DFT results

Within r2SCAN meta-GGA, NiGe2 (space group Cmce) is found to have a calculated band gap of 0.00 eV.